{"formula": "bare TiN(100)", "case": "reaction [C5H7O2]* + Mo(MeCp)(CO)2(NO) → [C5H7O2]Mo(MeCp)(CO)(NO)* + CO (Mo(MeCp)(CO)2(NO) = dicarbonyl(methylcyclopentadienyl)(nitrosyl)molybdenum) at a full inhibitor layer of acetylacetone (enol) (bound by Hacac → C5H7O2* + ½ H2; 3.4 per nm²), less one molecule per cell,, 1.78 nm² cell, gas at 10 Pa", "xc": "transition-state theory on r2SCAN+rVV10", "remark": "not checked against measurements; an unconfirmed saddle; other bonds change too; with estimated vibrations", "log10 of the net rate per site in s⁻¹, ignoring competing reactions (150 °C)": -20.1}
{"formula": "Si(100)-(2×1), with one NH2 and one H on each dimer, and every NH2 on the same side of the row", "case": "reaction N-H* + Hf(NMe2)4 → N-Hf(NMe2)3* + HNMe2 (Hf(NMe2)4 = tetrakis(dimethylamido)hafnium) at a full inhibitor layer of butanethiol (bound by BuSH + NH2* → C4H9S* + NH3; 3.4 per nm²), less one molecule per cell,, 1.18 nm² cell, gas at 10 Pa", "xc": "transition-state theory on r2SCAN+rVV10", "remark": "not checked against measurements; an unconfirmed saddle; the separated products may be too high; with estimated vibrations", "log10 of the net rate per site in s⁻¹, ignoring competing reactions (150 °C)": -6.7, "log10 of the net rate per site in s⁻¹, ignoring competing reactions (250 °C)": -6.7, "log10 of the net rate per site in s⁻¹, ignoring competing reactions (350 °C)": -6.7}
{"formula": "clean W(110)", "case": "reaction MoO2(acac)2 → C10H13MoO6* + H* (by C-H scission; MoO2(acac)2 = bis(acetylacetonato)dioxomolybdenum) at a full inhibitor layer of (dimethylamino)trimethylsilane (bound by SiMe3(NMe2) → SiC5H14N* + ½ H2; 2.0 per nm²), 1.48 nm² cell, gas at 10 Pa", "xc": "transition-state theory on r2SCAN+rVV10", "remark": "not checked against measurements; assumes that the H is carried off; with estimated vibrations", "log10 of the net rate per site in s⁻¹, ignoring competing reactions (150 °C)": -20.0, "log10 of the net rate per site in s⁻¹, ignoring competing reactions (250 °C)": -13.7, "log10 of the net rate per site in s⁻¹, ignoring competing reactions (350 °C)": -9.4}
{"formula": "amorphous SiO2 surface with an OH density of 4.1 nm⁻²", "case": "reaction O-H* + Ru(tmm)(CO)3 → O-Ru(CO)3(tmm·H)* (Ru(tmm)(CO)3 = tricarbonyl(trimethylenemethane)ruthenium) at a full inhibitor layer of 1,3-diisopropylimidazol-2-ylidene (bound by IiPr + H* → C9H17N2*; 0.7 per nm²), 1.45 nm² cell, gas at 10 Pa", "xc": "transition-state theory on ωB97M-V//r2SCAN+rVV10", "remark": "not checked against measurements; one patch of a glass that a learned potential made; the product can fall back, so it assumes a further step that takes 1 s; the slab has a lower form; with estimated vibrations", "log10 of the net rate per site in s⁻¹, ignoring competing reactions (150 °C)": -7.7, "log10 of the net rate per site in s⁻¹, ignoring competing reactions (250 °C)": -6.8, "log10 of the net rate per site in s⁻¹, ignoring competing reactions (350 °C)": -7.8}
{"formula": "bare (001) face of TiSi2 in the C54 structure (Strukturbericht notation)", "case": "reaction Hf(NMe2)4 → C8H23HfN4* + H* (by C-H scission; Hf(NMe2)4 = tetrakis(dimethylamido)hafnium) at a full inhibitor layer of butanal (bound by butanal → C4H7O* + H*; 3.8 per nm²), 1.57 nm² cell, gas at 10 Pa", "xc": "transition-state theory on rev-vdW-DF2//r2SCAN+rVV10", "remark": "not checked against measurements; a product has no bond to the surface, and might desorb; an unconfirmed saddle; assumes that the H is carried off; the inhibitors move aside, over an unknown barrier; the slab has a lower form; with estimated vibrations", "log10 of the net rate per site in s⁻¹, ignoring competing reactions (150 °C)": -8.8, "log10 of the net rate per site in s⁻¹, ignoring competing reactions (250 °C)": -8.5, "log10 of the net rate per site in s⁻¹, ignoring competing reactions (350 °C)": -8.3}
{"formula": "β-Si3N4(0001) with 6.0 Cl and 6.0 NH per nm²", "case": "reaction Cl* + Hf(NEtMe)4 → NEtMe* + HfCl(NEtMe)3 (Hf(NEtMe)4 = tetrakis(ethylmethylamido)hafnium), 1.50 nm² cell, gas at 10 Pa", "xc": "transition-state theory on r2SCAN+rVV10", "remark": "this method missed its lab check on sticking probabilities", "log10 of the net rate per site in s⁻¹, ignoring competing reactions (150 °C)": -29.0, "log10 of the net rate per site in s⁻¹, ignoring competing reactions (250 °C)": -24.7, "log10 of the net rate per site in s⁻¹, ignoring competing reactions (350 °C)": -21.7, "log10 of the net rate per site in s⁻¹, ignoring competing reactions (450 °C)": -19.6}
{"formula": "amorphous Al2O3 with 7.2 OH per nm²", "case": "reaction MoCl5 → MoCl4* + Cl* at a full inhibitor layer of trimethoxy(phenyl)silane (bound by SiPh(OMe)3 + H* → SiC8H11O2* + CH4O; 1.8 per nm²), 1.11 nm² cell, gas at 10 Pa", "xc": "transition-state theory on optB88-vdW//r2SCAN+rVV10", "remark": "not checked against measurements; from a constrained structure, not a true saddle; in the adsorbed product the ligand only bridges to the surface; no saddle was found; one patch of a glass that a learned potential made; the product can fall back, so it assumes a further step that takes 1 s; the slab has a lower form; with estimated vibrations", "log10 of the net rate per site in s⁻¹, ignoring competing reactions (250 °C)": -3.7, "log10 of the net rate per site in s⁻¹, ignoring competing reactions (400 °C)": -6.0, "log10 of the net rate per site in s⁻¹, ignoring competing reactions (550 °C)": -7.4}
{"formula": "a-HfO2 (6.7 OH nm⁻²) with adsorbed Mo(CO)5 formed from Mo(CO)6 by release of CO", "case": "reaction Mo(CO)5* + H2 → Mo(CO)4(H2)* + CO, 1.19 nm² cell, gas at 10 Pa", "xc": "transition-state theory on r2SCAN+rVV10", "remark": "not checked against measurements; one patch of a glass that a learned potential made; the ligand could probably leave far faster unaided", "log10 of the net rate per site in s⁻¹, ignoring competing reactions (150 °C)": -6.8, "log10 of the net rate per site in s⁻¹, ignoring competing reactions (250 °C)": -4.3, "log10 of the net rate per site in s⁻¹, ignoring competing reactions (350 °C)": -2.5, "log10 of the net rate per site in s⁻¹, ignoring competing reactions (450 °C)": -1.3}
{"formula": "wurtzite CoO(0001) with 5.7 bridging OH per nm² (a model of cobalt's native oxide)", "case": "reaction Ru(tmm)(CO)3 → Ru(tmm)(CO)2* + CO (Ru(tmm)(CO)3 = tricarbonyl(trimethylenemethane)ruthenium) at a full inhibitor layer of aniline (bound by aniline + OH* → C6H6N* + H2O; 3.6 per nm²), 1.40 nm² cell, gas at 10 Pa", "xc": "transition-state theory on rev-vdW-DF2//r2SCAN+rVV10", "remark": "not checked against measurements; from a constrained structure, not a true saddle; this method nearly closes the oxide's gap; with estimated vibrations", "log10 of the net rate per site in s⁻¹, ignoring competing reactions (150 °C)": -24.0, "log10 of the net rate per site in s⁻¹, ignoring competing reactions (250 °C)": -19.5, "log10 of the net rate per site in s⁻¹, ignoring competing reactions (350 °C)": -16.4}
{"formula": "clean Ru(0001)", "case": "reaction Ru(tmm)(CO)3 → Ru(tmm)(CO)2* + CO* (Ru(tmm)(CO)3 = tricarbonyl(trimethylenemethane)ruthenium) at a full inhibitor layer of FC6H4NH2 (bound by FC6H4NH2 → C6H5NF* + ½ H2; 2.5 per nm²), less one molecule per cell,, 1.57 nm² cell, gas at 10 Pa", "xc": "transition-state theory on optB88-vdW//r2SCAN+rVV10", "remark": "not checked against measurements; from a constrained structure, not a true saddle; the top may be a constrained point on the way into the layer; with estimated vibrations", "log10 of the net rate per site in s⁻¹, ignoring competing reactions (150 °C)": 1.6, "log10 of the net rate per site in s⁻¹, ignoring competing reactions (250 °C)": 1.1, "log10 of the net rate per site in s⁻¹, ignoring competing reactions (350 °C)": 0.8}
{"formula": "clean Cu(111)", "case": "reaction Ru(EtCp)2 → C14H17Ru* + H* (by C-H scission; Ru(EtCp)2 = bis(ethylcyclopentadienyl)ruthenium) at a full inhibitor layer of imidazole (bound by imidazole → C3H3N2* + ½ H2; 6.1 per nm²), less one molecule per cell,, 1.48 nm² cell, gas at 10 Pa", "xc": "transition-state theory on optB88-vdW//r2SCAN+rVV10", "remark": "not checked against measurements; assumes that the H is carried off; with estimated vibrations", "log10 of the net rate per site in s⁻¹, ignoring competing reactions (150 °C)": -16.3, "log10 of the net rate per site in s⁻¹, ignoring competing reactions (250 °C)": -13.3, "log10 of the net rate per site in s⁻¹, ignoring competing reactions (350 °C)": -11.2}
{"formula": "bare WC(0001) with W termination", "case": "reaction MoO2Cl2 → MoO2Cl* + Cl* at a full inhibitor layer of aniline (bound by aniline → C6H6N* + ½ H2; 3.4 per nm²), less one molecule per cell,, 0.88 nm² cell, gas at 10 Pa", "xc": "transition-state theory on rev-vdW-DF2//r2SCAN+rVV10", "remark": "not checked against measurements; an upper limit; the layer has a lower form; with estimated vibrations", "log10 of the net rate per site in s⁻¹, ignoring competing reactions (250 °C)": 4.2, "log10 of the net rate per site in s⁻¹, ignoring competing reactions (400 °C)": 4.2, "log10 of the net rate per site in s⁻¹, ignoring competing reactions (550 °C)": 4.1}
{"formula": "Cu2O(100) slab with 5.6 bridge-bonded OH per nm² (native Cu oxide model)", "case": "reaction O-H* + hexyne → O-(hexyne·H)* (with one of the surface's O pulled off it and onto the C; hexyne = 3-hexyne), 1.43 nm² cell, gas at 10 Pa", "xc": "transition-state theory on optB88-vdW//r2SCAN+rVV10", "remark": "r2SCAN+rVV10 missed its lab check on sticking probabilities; a lower path may exist", "log10 of the net rate per site in s⁻¹, ignoring competing reactions (150 °C)": -8.7, "log10 of the net rate per site in s⁻¹, ignoring competing reactions (250 °C)": -7.4, "log10 of the net rate per site in s⁻¹, ignoring competing reactions (350 °C)": -6.4, "log10 of the net rate per site in s⁻¹, ignoring competing reactions (450 °C)": -5.9}
{"formula": "amorphous Ta2O5 surface with an OH density of 4.7 nm⁻²", "case": "reaction O-H* + MoCp2H2 → O-MoH2(C5H5)* + CpH (MoCp2H2 = bis(cyclopentadienyl)dihydridomolybdenum), 1.27 nm² cell, gas at 10 Pa", "xc": "transition-state theory on optB88-vdW//r2SCAN+rVV10", "remark": "r2SCAN+rVV10 missed its lab check on sticking probabilities; one patch of a glass that a learned potential made; the slab has a lower form; with estimated vibrations", "log10 of the net rate per site in s⁻¹, ignoring competing reactions (150 °C)": -10.3, "log10 of the net rate per site in s⁻¹, ignoring competing reactions (250 °C)": -6.6, "log10 of the net rate per site in s⁻¹, ignoring competing reactions (350 °C)": -5.6, "log10 of the net rate per site in s⁻¹, ignoring competing reactions (450 °C)": -4.9}
{"formula": "CoSi2(111) terminating in a Si-Co-Si sandwich layer, without adsorbates", "case": "reaction [C4H9S]* + MoCl5 → Cl* + [C4H9S]MoCl4 at a full inhibitor layer of butanethiol (bound by BuSH → C4H9S* + H*; 3.6 per nm²), 1.10 nm² cell, gas at 10 Pa", "xc": "transition-state theory on rev-vdW-DF2//r2SCAN+rVV10", "remark": "not checked against measurements; each molecule is taken to wait as the bound ion; other bonds change too; the adsorbed precursor is ionized, so this holds only at about one per cell; with estimated vibrations", "log10 of the net rate per site in s⁻¹, ignoring competing reactions (250 °C)": -7.2, "log10 of the net rate per site in s⁻¹, ignoring competing reactions (400 °C)": -5.7, "log10 of the net rate per site in s⁻¹, ignoring competing reactions (550 °C)": -4.9}
{"formula": "Si0.5Ge0.5(100)-(2×1) with the dangling bond of each dimer atom saturated by one H", "case": "reaction Ge-H* + HfCp(NMe2)3 → Ge-Hf(C5H5)(NMe2)2* + HNMe2 (HfCp(NMe2)3 = (cyclopentadienyl)tris(dimethylamido)hafnium), 1.22 nm² cell, gas at 10 Pa", "xc": "transition-state theory on rev-vdW-DF2//r2SCAN+rVV10", "remark": "this method missed its lab check on sticking probabilities; one random arrangement of the alloy", "log10 of the net rate per site in s⁻¹, ignoring competing reactions (150 °C)": 1.1, "log10 of the net rate per site in s⁻¹, ignoring competing reactions (250 °C)": 0.4, "log10 of the net rate per site in s⁻¹, ignoring competing reactions (350 °C)": 0.0, "log10 of the net rate per site in s⁻¹, ignoring competing reactions (450 °C)": -0.3}